First-principles data

Task: estimate the DFT (r2SCAN) result for Au7Zn2Al (space group P3m1).
Answer: resistivity times mean free path along worst axis 12.0 ×10⁻¹⁶ Ω m²

Q: What does DFT (r2SCAN) give for TiVW (space group P4/nmm)?
A: The resistivity times mean free path along worst axis is 33.9 ×10⁻¹⁶ Ω m².

Task: estimate the DFT (r2SCAN) result for Sc5MgIr6 (space group Immm).
Answer: resistivity times mean free path along worst axis 18.2 ×10⁻¹⁶ Ω m²

Task: estimate the r²SCAN+rVV10 result for La4Sb2AsP (space group P2/m).
Answer: resistivity times mean free path along worst axis 252 ×10⁻¹⁶ Ω m²

Q: What does DFT (r2SCAN) give for MgAu2Al3 (space group Pmc21)?
A: The resistivity times mean free path along worst axis is 44.5 ×10⁻¹⁶ Ω m².

Task: estimate the DFT (r2SCAN) result for BaRh6As4 (space group P-6m2).
Answer: resistivity times mean free path along worst axis 19.3 ×10⁻¹⁶ Ω m²

Task: estimate the DFT (r2SCAN) result for FeCu2 (space group I4/mmm).
Answer: resistivity times mean free path along worst axis 8.08 ×10⁻¹⁶ Ω m² and spin polarisation of current 36 %

Task: estimate the DFT (r2SCAN) result for AgAl4 (space group I4/m).
Answer: resistivity times mean free path along worst axis 8.31 ×10⁻¹⁶ Ω m²